First-principles data

r2SCAN meta-GGA run on BPdRh₂Sc (space group P4/mmm) finished: intraband plasma frequency = 1.52 eV, rms electron group velocity at EF = 5.59 ×10⁵ m/s, ρ0λ product = 120 ×10⁻¹⁶ Ω m², minimum plasma frequency = 1.02 eV, ωp,max = 1.72 eV, product of bulk resistivity and mean free path (ρ0λ) along the optimal axis = 93.8 ×10⁻¹⁶ Ω m²
r²SCAN+U run on AgO₁₀P₂V₂ (space group P2₁/c) finished: hole mass along the a-axis = 7.6 m_e
r2SCAN meta-GGA run on AgPd₃Sc₄ (space group P4/mmm) finished: shortest Sc–Pd distance = 2.85 Å, shortest Sc–Ag distance = 2.95 Å
r²SCAN shifted to the HSE06 gap run on Ba₂CaIn₂O₆ (space group I4/mmm) finished: calculated excess of the optical onset over the energy gap = 0.89 eV, absorption threshold for vertical transitions at α = 10 μm⁻¹ = 5.29 eV, α at 589 nm (direct transitions only) = 0.00 per μm, limiting efficiency of a 0.5-micrometre-thick solar cell based on the direct absorption spectrum = 2.0 %